Calculated properties

V_O in low-density a-InGaZnO4 (5.53 g/cm³), 168-atom supercell, sample 5 / HSE (remark: a learned potential made the glass; not checked against measurements; corrected for the glass's own relaxation) / effective long-range hopping barrier with the deepest site as energy zero, charge +2: 1.52 eV
H interstitial defect in amorphous Ga2O3, 180-atom supercell, sample 5 / r²SCAN (remark: a learned potential made the glass; the activation energy is too high, to judge by measurements) / effective long-range hopping barrier with the deepest site as energy zero, charge +1: 1.41 eV
interstitial H in amorphous In-Ga-Zn oxide (In:Ga:Zn = 2:2:1), 168-atom sample no. 4 / HISS (remark: a learned potential made the glass; the activation energy is too high, to judge by measurements) / effective long-range hopping barrier with the deepest site as energy zero, charge +1: 1.54 eV
vacant O site in amorphous In–Ga–Zn oxide (In:Ga:Zn = 1:4:1), 174-atom supercell, sample 1 / HSE (remark: a learned potential made the glass; not checked against measurements; corrected for the glass's own relaxation; a lower path may be missing) / effective long-range hopping barrier with the deepest site as energy zero, charge +2: 2.24 eV